Simulation summary

- isolated neutral Ba–Bi atom pair, zero of energy at infinitely separated atoms, lowest electronic state obtained: scalar-relativistic PBE0 (remark: not checked against measurements; lacks spin-orbit coupling, which matters here) potential energy of interaction with the atoms 1.2 Å apart 180.0 eV, potential energy of interaction with the atoms 1.3 Å apart 124.4 eV, potential energy of interaction with the atoms 1.4 Å apart 87.16 eV, potential energy of interaction with the atoms 1.5 Å apart 61.49 eV, potential energy of interaction with the atoms 1.6 Å apart 43.28 eV, potential energy of interaction with the atoms 1.8 Å apart 21.07 eV
- an isolated pair of neutral Nb and Au atoms, lowest electronic state found, relative to the separate atoms: scalar-relativistic PBE0 (remark: not checked against measurements) potential energy of interaction with the atoms 1.4 Å apart 40.22 eV, potential energy of interaction with the atoms 1.5 Å apart 25.33 eV, potential energy of interaction with the atoms 1.6 Å apart 15.68 eV, potential energy of interaction with the atoms 1.8 Å apart 5.087 eV, potential energy of interaction with the atoms 2 Å apart 0.398 eV, potential energy of interaction with the atoms 2.2 Å apart -1.599 eV
- isolated neutral He–Mn atom pair, zero of energy at infinitely separated atoms, lowest electronic state obtained: scalar-relativistic MP2 (remark: not checked against measurements) potential energy of interaction with the atoms 2 Å apart 0.805 eV, potential energy of interaction with the atoms 2.2 Å apart 0.532 eV, potential energy of interaction with the atoms 2.4 Å apart 0.347 eV, potential energy of interaction with the atoms 2.6 Å apart 0.222 eV, potential energy of interaction with the atoms 2.8 Å apart 0.139 eV, potential energy of interaction with the atoms 3 Å apart 0.084 eV
- isolated neutral F–Mo atom pair, zero of energy at infinitely separated atoms, lowest electronic state obtained: scalar-relativistic r2SCAN (remark: not checked against measurements) potential energy of interaction with the atoms 0.2 Å apart 7220.1 eV, potential energy of interaction with the atoms 0.25 Å apart 4512.5 eV, potential energy of interaction with the atoms 0.3 Å apart 2942.1 eV, potential energy of interaction with the atoms 0.35 Å apart 1999.6 eV, potential energy of interaction with the atoms 0.4 Å apart 1413.3 eV, potential energy of interaction with the atoms 0.45 Å apart 1031.6 eV
- isolated neutral Sc–Nb atom pair, zero of energy at infinitely separated atoms, lowest electronic state obtained: scalar-relativistic Hartree-Fock (remark: not checked against measurements) potential energy of interaction with the atoms 0.6 Å apart 869.2 eV, potential energy of interaction with the atoms 0.7 Å apart 524.9 eV, potential energy of interaction with the atoms 0.8 Å apart 317.1 eV, potential energy of interaction with the atoms 0.9 Å apart 194.4 eV, potential energy of interaction with the atoms 1 Å apart 124.6 eV, potential energy of interaction with the atoms 1.1 Å apart 80.93 eV
- isolated neutral Te–Pb atom pair, zero of energy at infinitely separated atoms, lowest electronic state obtained: scalar-relativistic ωB97M-V (remark: not checked against measurements) potential energy of interaction with the atoms 0.4 Å apart 9107.9 eV, potential energy of interaction with the atoms 0.45 Å apart 6405.1 eV, potential energy of interaction with the atoms 0.5 Å apart 4664.3 eV, potential energy of interaction with the atoms 0.6 Å apart 2632.9 eV, potential energy of interaction with the atoms 0.7 Å apart 1536.5 eV, potential energy of interaction with the atoms 0.8 Å apart 937.1 eV
- an isolated pair of neutral Ar and Hg atoms, lowest electronic state found, relative to the separate atoms: scalar-relativistic ωB97M-V (remark: not checked against measurements) potential energy of interaction with the atoms 3.5 Å apart 0.007 eV
- isolated neutral Re–Bi atom pair, zero of energy at infinitely separated atoms, lowest electronic state obtained: scalar-relativistic MP2 (remark: not checked against measurements; lacks spin-orbit coupling, which matters here) potential energy of interaction with the atoms 1.2 Å apart 156.9 eV, potential energy of interaction with the atoms 1.3 Å apart 103.4 eV, potential energy of interaction with the atoms 1.4 Å apart 68.47 eV, potential energy of interaction with the atoms 1.5 Å apart 45.68 eV, potential energy of interaction with the atoms 1.6 Å apart 30.18 eV, potential energy of interaction with the atoms 1.8 Å apart 11.21 eV
- isolated neutral Rb–Tl atom pair, zero of energy at infinitely separated atoms, lowest electronic state obtained: scalar-relativistic CCSD(T) (remark: not checked against measurements; lacks spin-orbit coupling, which matters here) potential energy of interaction with the atoms 3 Å apart -0.016 eV
- an isolated pair of neutral Cr and Ni atoms, lowest electronic state found, relative to the separate atoms: scalar-relativistic MP2 (remark: not checked against measurements) potential energy of interaction with the atoms 0.25 Å apart 7348.9 eV, potential energy of interaction with the atoms 0.3 Å apart 4728.1 eV, potential energy of interaction with the atoms 0.35 Å apart 3213.4 eV, potential energy of interaction with the atoms 0.4 Å apart 2283.5 eV, potential energy of interaction with the atoms 0.45 Å apart 1606.0 eV, potential energy of interaction with the atoms 0.5 Å apart 1118.8 eV
- isolated neutral In–La atom pair, zero of energy at infinitely separated atoms, lowest electronic state obtained: scalar-relativistic CCSD(T) (remark: not checked against measurements) potential energy of interaction with the atoms 2.8 Å apart -1.099 eV
- an isolated pair of neutral Be and W atoms, lowest electronic state found, relative to the separate atoms: scalar-relativistic LDA (remark: not checked against measurements) potential energy of interaction with the atoms 0.45 Å apart 645.6 eV, potential energy of interaction with the atoms 0.5 Å apart 470.2 eV, potential energy of interaction with the atoms 0.6 Å apart 263.8 eV
- isolated neutral N–Zn atom pair, zero of energy at infinitely separated atoms, lowest electronic state obtained: scalar-relativistic MP2 (remark: not checked against measurements) potential energy of interaction with the atoms 1.8 Å apart 0.255 eV, potential energy of interaction with the atoms 2 Å apart 0.090 eV
- an isolated pair of neutral Ni and Hf atoms, lowest electronic state found, relative to the separate atoms: scalar-relativistic ωB97M-V (remark: not checked against measurements; lacks spin-orbit coupling, which matters here) potential energy of interaction with the atoms 1 Å apart 130.3 eV, potential energy of interaction with the atoms 1.1 Å apart 77.38 eV, potential energy of interaction with the atoms 1.2 Å apart 45.68 eV, potential energy of interaction with the atoms 1.3 Å apart 26.60 eV, potential energy of interaction with the atoms 1.4 Å apart 15.07 eV, potential energy of interaction with the atoms 1.5 Å apart 8.180 eV
- an isolated pair of neutral K and Bi atoms, lowest electronic state found, relative to the separate atoms: scalar-relativistic MP2 (remark: not checked against measurements; lacks spin-orbit coupling, which matters here) potential energy of interaction with the atoms 1.1 Å apart 136.9 eV, potential energy of interaction with the atoms 1.2 Å apart 94.59 eV, potential energy of interaction with the atoms 1.3 Å apart 65.69 eV, potential energy of interaction with the atoms 1.4 Å apart 45.72 eV, potential energy of interaction with the atoms 1.5 Å apart 31.90 eV, potential energy of interaction with the atoms 1.6 Å apart 22.33 eV
- isolated neutral Mg–Rh atom pair, zero of energy at infinitely separated atoms, lowest electronic state obtained: scalar-relativistic LDA (remark: not checked against measurements) potential energy of interaction with the atoms 0.5 Å apart 1035.4 eV, potential energy of interaction with the atoms 0.6 Å apart 582.8 eV, potential energy of interaction with the atoms 0.7 Å apart 350.9 eV, potential energy of interaction with the atoms 0.8 Å apart 218.7 eV, potential energy of interaction with the atoms 0.9 Å apart 138.3 eV, potential energy of interaction with the atoms 1 Å apart 86.92 eV
- an isolated pair of neutral H and Sr atoms, lowest electronic state found, relative to the separate atoms: scalar-relativistic CCSD(T) (remark: not checked against measurements) potential energy of interaction with the atoms 1.3 Å apart 3.280 eV, potential energy of interaction with the atoms 1.4 Å apart 1.745 eV, potential energy of interaction with the atoms 1.5 Å apart 0.610 eV, potential energy of interaction with the atoms 1.6 Å apart -0.217 eV
- isolated neutral H–W atom pair, zero of energy at infinitely separated atoms, lowest electronic state obtained: scalar-relativistic MP2 (remark: not checked against measurements; lacks spin-orbit coupling, which matters here) potential energy of interaction with the atoms 0.5 Å apart 129.2 eV, potential energy of interaction with the atoms 0.6 Å apart 72.38 eV, potential energy of interaction with the atoms 0.7 Å apart 41.88 eV, potential energy of interaction with the atoms 0.8 Å apart 24.63 eV, potential energy of interaction with the atoms 0.9 Å apart 14.23 eV, potential energy of interaction with the atoms 1 Å apart 7.721 eV
- isolated neutral Pd–Ir atom pair, zero of energy at infinitely separated atoms, lowest electronic state obtained: scalar-relativistic Hartree-Fock (remark: not checked against measurements) potential energy of interaction with the atoms 0.9 Å apart 420.8 eV, potential energy of interaction with the atoms 1 Å apart 255.0 eV
- isolated neutral Ir–Bi atom pair, zero of energy at infinitely separated atoms, lowest electronic state obtained: scalar-relativistic PBE0 (remark: not checked against measurements) potential energy of interaction with the atoms 1 Å apart 386.0 eV, potential energy of interaction with the atoms 1.1 Å apart 247.4 eV
- isolated neutral N–Ge atom pair, zero of energy at infinitely separated atoms, lowest electronic state obtained: scalar-relativistic LDA (remark: not checked against measurements) potential energy of interaction with the atoms 0.9 Å apart 51.68 eV, potential energy of interaction with the atoms 1 Å apart 28.63 eV, potential energy of interaction with the atoms 1.1 Å apart 14.04 eV, potential energy of interaction with the atoms 1.2 Å apart 5.090 eV, potential energy of interaction with the atoms 1.3 Å apart -0.185 eV, potential energy of interaction with the atoms 1.4 Å apart -3.107 eV
- isolated neutral Si–Tc atom pair, zero of energy at infinitely separated atoms, lowest electronic state obtained: scalar-relativistic CCSD(T) (remark: not checked against measurements) potential energy of interaction with the atoms 1.8 Å apart -1.290 eV, potential energy of interaction with the atoms 2 Å apart -2.843 eV
- isolated neutral Ar–Ba atom pair, zero of energy at infinitely separated atoms, lowest electronic state obtained: scalar-relativistic ωB97M-V (remark: not checked against measurements) potential energy of interaction with the atoms 3.25 Å apart 0.181 eV, potential energy of interaction with the atoms 3.5 Å apart 0.111 eV, potential energy of interaction with the atoms 3.75 Å apart 0.064 eV, potential energy of interaction with the atoms 4 Å apart 0.031 eV
- an isolated pair of neutral O and Lu atoms, lowest electronic state found, relative to the separate atoms: scalar-relativistic r2SCAN (remark: not checked against measurements) potential energy of interaction with the atoms 0.2 Å apart 8990.3 eV, potential energy of interaction with the atoms 0.25 Å apart 5475.6 eV, potential energy of interaction with the atoms 0.3 Å apart 3552.8 eV, potential energy of interaction with the atoms 0.35 Å apart 2374.3 eV, potential energy of interaction with the atoms 0.4 Å apart 1628.2 eV, potential energy of interaction with the atoms 0.45 Å apart 1148.6 eV
- an isolated pair of neutral Zn and Ag atoms, lowest electronic state found, relative to the separate atoms: scalar-relativistic ωB97M-V (remark: not checked against measurements) potential energy of interaction with the atoms 0.7 Å apart 638.7 eV, potential energy of interaction with the atoms 0.8 Å apart 389.0 eV, potential energy of interaction with the atoms 0.9 Å apart 245.3 eV, potential energy of interaction with the atoms 1 Å apart 157.2 eV, potential energy of interaction with the atoms 1.1 Å apart 101.4 eV, potential energy of interaction with the atoms 1.2 Å apart 64.42 eV
- isolated neutral B–Na atom pair, zero of energy at infinitely separated atoms, lowest electronic state obtained: scalar-relativistic PBE0 (remark: not checked against measurements) potential energy of interaction with the atoms 0.05 Å apart 11364.4 eV, potential energy of interaction with the atoms 0.07 Å apart 7279.4 eV, potential energy of interaction with the atoms 0.1 Å apart 4360.1 eV, potential energy of interaction with the atoms 0.125 Å apart 3069.0 eV, potential energy of interaction with the atoms 0.15 Å apart 2256.7 eV, potential energy of interaction with the atoms 0.2 Å apart 1343.2 eV
- an isolated pair of neutral Si and Cl atoms, lowest electronic state found, relative to the separate atoms: scalar-relativistic PBE0 (remark: not checked against measurements) potential energy of interaction with the atoms 1.5 Å apart 2.561 eV, potential energy of interaction with the atoms 1.6 Å apart -0.560 eV, potential energy of interaction with the atoms 1.8 Å apart -3.573 eV
- isolated neutral Cu–Re atom pair, zero of energy at infinitely separated atoms, lowest electronic state obtained: scalar-relativistic ωB97M-V (remark: not checked against measurements; lacks spin-orbit coupling, which matters here) potential energy of interaction with the atoms 1 Å apart 150.2 eV, potential energy of interaction with the atoms 1.1 Å apart 92.40 eV, potential energy of interaction with the atoms 1.2 Å apart 57.68 eV, potential energy of interaction with the atoms 1.3 Å apart 36.51 eV, potential energy of interaction with the atoms 1.4 Å apart 23.34 eV, potential energy of interaction with the atoms 1.5 Å apart 15.05 eV
- isolated neutral H–Ba atom pair, zero of energy at infinitely separated atoms, lowest electronic state obtained: scalar-relativistic CCSD(T) (remark: not checked against measurements) potential energy of interaction with the atoms 1.5 Å apart 0.909 eV, potential energy of interaction with the atoms 1.6 Å apart -0.062 eV, potential energy of interaction with the atoms 1.8 Å apart -1.264 eV
- isolated neutral Br–Mo atom pair, zero of energy at infinitely separated atoms, lowest electronic state obtained: scalar-relativistic PBE0 (remark: not checked against measurements) potential energy of interaction with the atoms 2.2 Å apart -2.881 eV
- isolated neutral H–Ru atom pair, zero of energy at infinitely separated atoms, lowest electronic state obtained: scalar-relativistic CCSD(T) (remark: not checked against measurements) potential energy of interaction with the atoms 0.6 Å apart 58.63 eV, potential energy of interaction with the atoms 0.7 Å apart 32.41 eV, potential energy of interaction with the atoms 0.8 Å apart 17.82 eV, potential energy of interaction with the atoms 0.9 Å apart 9.330 eV, potential energy of interaction with the atoms 1 Å apart 4.223 eV, potential energy of interaction with the atoms 1.1 Å apart 1.111 eV
- isolated neutral Ne–S atom pair, zero of energy at infinitely separated atoms, lowest electronic state obtained: scalar-relativistic r2SCAN (remark: not checked against measurements) potential energy of interaction with the atoms 2.4 Å apart 0.247 eV, potential energy of interaction with the atoms 2.6 Å apart 0.100 eV, potential energy of interaction with the atoms 2.8 Å apart 0.034 eV